DFT results

Cl6GaTi (No. 146) by rVV10 => largest local magnetic moment (spin contribution) 0.628 μ_B
alpha-lead fluoride(010), 7.7 Å film by LAK (remark: doubtful: it includes the strain energy of another functional's geometry) => surface energy γ 0.41 J/m^2
ZrVP (Pnma), (100) surface, 13.1 Å film by GGA-PBEsol => work function 4.61 eV
simple cubic germanium, Sn substitutional (Sn_Ge), 1 in 32 by BLYP (remark: doubtful: it includes the strain energy of another functional's geometry) => substitution energy 0.35 eV
AgBr4Ga (No. 12), ultrathin sheet, 1 layer by PBE+D3 => E_vac − E_CBM 4.60 eV
Ca2ClSb(11-20) (No. 156), 4.6 Å film by GGA-PBE (remark: doubtful: it includes the strain energy of another functional's geometry) => surface energy γ 0.42 J/m^2
6H-zinc sulfide by B3LYP => calculated largest E_g near the Fermi energy 3.845 eV, calculated E_gap (HOMO-LUMO) 3.845 eV; vs experiment: band gap = 3.84 eV (6H)
MoNbSe4 (No. 51), ultrathin sheet, 2 layers by DFT-LDA => density of states within about 0.2 eV of the Fermi energy 0.684 states/eV per atom